Calculated properties

Formula	Space group	Case	Method	Remark	ΔV/V [%]
SiH8	I-4m2, No. 119	0.5 GPa	HSE06+D3	-	-10.64
Mo3Se4Te2	P3m1	at 1 GPa	HSE06+D3	-	-2.734
BiPd9Fe2	I4/mmm, No. 139	7.5 GPa	PBEsol	not the ground state	-3.677
2H-tungsten ditelluride	-	2 GPa	r²SCAN+rVV10	-	-4.543
RhCo4	I4/m, No. 87	4 GPa	PBEsol	-	-1.665
Pd12WMg3	P4/mmm, No. 123	6 GPa	r²SCAN	-	-3.364
Sr4PBiS	I4mm, No. 107	2 GPa	HSE06	-	-5.028
Sn2Fe3	R-3m, No. 166	3 GPa	PBEsol	-	-2.457
AlInV4C2	P-6m2, No. 187	3 GPa	r²SCAN	-	-1.630
In8Ag	I4/mmm, No. 139	4 GPa	r²SCAN	-	-6.757
Pb2ZnGe2O7	P-421m	at 6 GPa	r²SCAN	-	-6.657
Ga4N3P	R3m	at 4 GPa	r²SCAN	-	-2.521
β-indium monoselenide	-	2 GPa	HSE06+D3	-	-7.261
Ge3Si6C5	R3m	at 3 GPa	r²SCAN+rVV10	-	-2.457
Zn2Au2Ba3P4	P-3m1, No. 164	4 GPa	r²SCAN	-	-5.327
Pt3Ti2S3Se7	P3m1, No. 156	2 GPa	r²SCAN+D3(BJ)	-	-5.086